crystal, case, theory, remark, lower limit of log_10[R_uptake(Cu(111))/R_uptake(HfO₂)] at 150 °C, lower limit of log_10[R_uptake(Cu(111))/R_uptake(HfO₂)] at 250 °C, upper limit of log10(R_Cu(111)/R_HfO₂) for uptake at 150 °C, upper limit of log10(R_Cu(111)/R_HfO₂) for uptake at 250 °C
bare Cu(111) versus amorphous HfO2 with 6.7 OH per nm², "initial uptake of methoxo(methyl)bis(methylcyclopentadienyl)hafnium after the inhibitor (dimethylamino)trimethylsilane (100 Pa; a layer with a one-molecule gap in each cell wherever it stays), precursor at 10 Pa", transition-state theory on rev-vdW-DF2//r2SCAN+rVV10 (no better than guessing on published processes), "this method missed its lab check on sticking probabilities; first steps on ideal surfaces, not a film's selectivity; one patch of a glass that a learned potential made; the limits are for a further step that takes 1 s or no time; this approach missed its lab check on selectivity; uptake on Cu(111) may be too high; uptake on HfO2 is rough", 3.9, 3.4, 12.2, 10.1